Simulation summary

According to r²SCAN, Nb14S5 in Pnma has an rms displacement of Nb along the a axis at 298 K of 0.060 Å, a square root of the b-axis mean-square displacement of Nb at 298 K of 0.062 Å, a square root of the c-axis mean-square displacement (MSD) of Nb at 298 K of 0.062 Å, an rms displacement of S along the a axis at 298 K of 0.066 Å, a square root of the b-axis mean-square displacement of S at 298 K of 0.063 Å and a square root of the c-axis mean-square displacement (MSD) of S at 298 K of 0.067 Å.

According to r²SCAN, SrBe₃O₄ in P6̄2c has a square root of the c-axis mean-square displacement (MSD) of Sr at 298 K of 0.068 Å, an rms displacement of Sr perpendicular to c at 298 K of 0.079 Å, a square root of the c-axis mean-square displacement (MSD) of Be at 298 K of 0.074 Å, an rms displacement of Be perpendicular to c at 298 K of 0.068 Å, a square root of the c-axis mean-square displacement (MSD) of O at 298 K of 0.088 Å and an rms displacement of O perpendicular to c at 298 K of 0.073 Å.

At the r²SCAN level, LaMgSi₂ in I4₁/amd shows a square root of the c-axis mean-square displacement (MSD) of La at 298 K of 0.072 Å, an rms displacement of La perpendicular to c at 298 K of 0.076 Å, a square root of the c-axis mean-square displacement (MSD) of Mg at 298 K of 0.093 Å, an rms displacement of Mg perpendicular to c at 298 K of 0.098 Å, a square root of the c-axis mean-square displacement (MSD) of Si at 298 K of 0.072 Å and an rms displacement of Si perpendicular to c at 298 K of 0.088 Å.

At the r²SCAN level, NaAgZr₂F₁₁ in P1̄ shows an rms displacement of Na along the a axis at 298 K of 0.129 Å, a square root of the b-axis mean-square displacement of Na at 298 K of 0.143 Å, a square root of the c-axis mean-square displacement (MSD) of Na at 298 K of 0.180 Å, an rms displacement of Ag along the a axis at 298 K of 0.105 Å, a square root of the b-axis mean-square displacement of Ag at 298 K of 0.110 Å and a square root of the c-axis mean-square displacement (MSD) of Ag at 298 K of 0.097 Å.